Q: What does SevenNet-0 (machine-learned potential) give for tetragonal Cs2RbTaO8 in I-42m, no. 121 (biaxial ε_∥ = +2%, (001) plane)?
A: The energy relative to the unstrained cell is 2.308 meV/atom and the mean in-plane stress, positive in tension is 0.948 GPa.

Q: What does PET-OMAD-S (machine-learned potential) give for rhombohedral TiHfCN in R3m, no. 160 (uniaxially strained by +3% along [0001], zero transverse strain)?
A: The energy relative to the unstrained cell is 12.60 meV/atom and the uniaxial stress, positive in tension is 12.40 GPa.

Task: estimate the PET-OMAD-S (machine-learned potential) result for alpha′-Ag3In in Pm-3m (+0.8% biaxial strain in the (111) plane).
Answer: energy relative to the unstrained cell 0.909 meV/atom and mean in-plane stress, positive in tension 1.036 GPa

Q: What does SevenNet-0 (machine-learned potential) give for trigonal ScIn4GaN6 in P3m1, no. 156 (biaxial ε_∥ = +0.5%, (0001) plane)?
A: The energy relative to the unstrained cell is 0.488 meV/atom and the mean in-plane stress, positive in tension is 1.025 GPa.

Q: What does MACE-MPA-0 (machine-learned potential) give for orthorhombic Ni5CuAl6 in Cmmm, no. 65 (shear strain of +2.4% between the [001] and [100] directions)?
A: The energy relative to the unstrained cell is 2.436 meV/atom and the shear stress is 2.681 GPa.

Q: What does Tersoff (force field) give for Ge3Si13 in Cm (+0.8% biaxial strain in the (001) plane)?
A: The energy relative to the unstrained cell is 1.384 meV/atom and the mean in-plane stress, positive in tension is 1.336 GPa.

Task: estimate the GFN1-xTB (tight binding) result for tetragonal CoNi2Si6 in I4/mmm, no. 139 (biaxial ε_∥ = -0.5%, (110) plane) (remark: doubtful: it relaxed to a cell whose proportions differ from the given one's by over 8%).
Answer: energy relative to the unstrained cell 0.153 meV/atom and mean in-plane stress, positive in tension -0.427 GPa

Q: What does MACE-MPA-0 (machine-learned potential) give for Bi2O2Se in I4/mmm (+0.8% biaxial strain in the (001) plane)?
A: The energy relative to the unstrained cell is 1.381 meV/atom and the mean in-plane stress, positive in tension is 1.442 GPa.